Q: What does MACE-MPA-0 (machine-learned potential) give for Mo3Fe3Ga2 (R-3m)?
A: The formation energy is 0.0 eV per atom.

Task: estimate the PBEsol result for In4P2AsSb (P-42m) (remark: without LO-TO splitting).
Answer: highest zone-center phonon frequency 291 cm⁻¹

Q: What does r2SCAN give for ordered Sn0.5Ge0.5O (#129)?
A: The calculated band gap is 1.1 eV.

Task: estimate the MACE-MPA-0 (machine-learned potential) result for Cd2Zn2S3Te (#156).
Answer: shear modulus (Hill average) 15.80 GPa, Young's modulus (Hill average) 42.57 GPa, elastic constant C11 64.80 GPa, elastic constant C12 33.81 GPa, elastic constant C13 33.01 GPa and elastic constant C33 94.18 GPa